Computed values

With G0W0's levels and their symmetry (from r²SCAN, with HSE06's spin-orbit coupling), we obtain for InGeSb in Pnma (start: r²SCAN) a class margin from G₀W₀ quasiparticle energies of 0.49 eV and an E_inv (G0W0, negative for inverted bands) of -0.60 eV.